Computed values

formula	symmetry	system	method	remark	result
tetragonal AsLaNiRhSn(100) surface	P4/nmm, No. 129	8.6 Å thick layer	r2SCAN+rVV10	-	vacuum work function 4.1 eV
rhombohedral Cd5Sn3Se8 (cadmium tin selenide)	R-3m, No. 166	neutral antisite Sn on the Cd sublattice (site 2 of 3), 32-atom cell, chemical potentials of the pure elements	DFT (r2SCAN)	-	formation energy 0.5 eV
tetragonal MoAlSb (molybdenum aluminum antimonide)	I4mm, No. 107	-	PBEsol+DMFT	-	largest persistent d-electron local moment in the paramagnet 0.073 Bohr magnetons; maximum short-time (τ = 0) d-shell moment 1.711 Bohr magnetons; ratio of the quasiparticle effective mass to the band mass 1.080
monoclinic F8GeSnZr	Cm, No. 8	-	r2SCAN+rVV10	doubtful: it includes the strain energy of another functional's geometry	heat of formation -3.1 eV per atom
monoclinic SrHf29Si18 (strontium hafnium silicide)	Cm, No. 8	-	DFT (PBEsol)	-	electronic density of states near the Fermi level (within about 0.4 eV) 0.493 states/eV per atom
BrH3O	-	2D sheet	HISS	doubtful	E_vac − E_VBM 9.0 eV
SrMg3SnN4	Cm	(010) surface, 5.2 Å film	DFT (PBEsol)	doubtful	vacuum work function 3.9 eV
orthorhombic Mo-Ag compound Mo6Ag(010) surface	Fmmm, No. 69	10.9 Å thick layer	DFT (r2SCAN)	-	average nearest-neighbor distance 2.640 angstrom; slab thickness d between the centres of the outermost atoms 9.137 angstrom; shortest interatomic distance d_min 2.526 angstrom